DFT results

compound, space group, theory, result
Ti5Fe6Al, Immm, DFT (r2SCAN), real permittivity ε′ at 633 nm 24; imaginary dielectric function ε2(633 nm) 32
YbCd3O4, Cmmm, hybrid DFT (HSE06), calculated band gap 0.00 eV
Ca3Pd4Si4, I-43m, DFT (r2SCAN), reflectance at 450 nm 41 %; reflectance at 550 nm 54 %; reflectance at 633 nm 55 %; reflectance at 650 nm 55 %
YNiRh2, R-3m, DFT (r2SCAN), atomic volume 16.1 Å³/atom
TeO3, Pna21, r2SCAN shifted to the HSE06 gap, direct-transition absorption onset at α = 1 × 10⁴ cm⁻¹ 3.07 eV; calculated E_onset − Eg 0.38 eV; direct-transition absorption onset at α = 10 × 10⁴ cm⁻¹ 3.89 eV; 589 nm absorption coefficient due to k-conserving transitions 0.00 per μm; maximum theoretical PV efficiency for a 0.5-micrometer-thick absorber (direct absorption only) 3.9 %
Ti2AuGa, Cmmm, DFT (r2SCAN), zz component of the Ti electric-field-gradient tensor in its principal axis system 2.34 ×10²¹ V/m²; quadrupole asymmetry parameter for titanium 0.08; magnitude of e²qQ/h at the Ti site 14.0 MHz; highest Ti NQR frequency 3.00 MHz; zz component of the Ga electric-field-gradient tensor in its principal axis system -8.51 ×10²¹ V/m²; quadrupole asymmetry parameter for gallium 0.13
Sr2Ga3Ge, Pmm2, DFT (r2SCAN), DOS(EF) 0.26 per eV per atom
Ti3Rh2Sn3, P-62m, DFT (r2SCAN), colour parameter L* 78; CIELAB a* -1; CIELAB b* 4; CIELAB chroma 4